| Crystal | System | Method | Remark | Shortest bond from adsorbate Al to surface Ta [Å] | Shortest bond from adsorbate Al to surface Al [Å] | Shortest bond from adsorbate I to surface Al [Å] | Longest Al-I bond length within the adsorbate [Å] |
|---|---|---|---|---|---|---|---|
| AlI$_{3}$ adsorbate on the Al termination of Al$_{3}$Ta(110) with an existing N(CH$_{3}$)$_{2}$ adlayer (3.6 N(CH$_{3}$)$_{2}$ nm⁻²) | 1.4 nm² surface supercell | rev-vdW-DF2 | the layer rearranges into a higher form than its reference, and a lower one may exist; it may split as it lands | 2.67 | 2.88 | 2.88 | 2.81 |